Compound & Symmetry & System & Functional & Remark & Work function [eV] \\
\hline
Au$_2$InSn & - & (11-20) slab, thickness t ≈ 8 Å (ordered-cell indices), Al substitution at the outermost In sites & HSE06 & - & 4.62 \\
trigonal U$_2$AsN$_2$ & P-3m1, trigonal & (11-20) surface, film thickness 3.8 Å & r²SCAN & - & 3.39 \\
trigonal MgLaNi$_2$Si$_2$ & P-3m1, trigonal & (11-20) surface, film thickness 8.2 Å & HSE06 & - & 3.86 \\
BaLa2O2 & I4/mmm & (101) surface, 8.1 Å film & HSE06 & doubtful: this k-mesh is coarse for a metal & 2.15 \\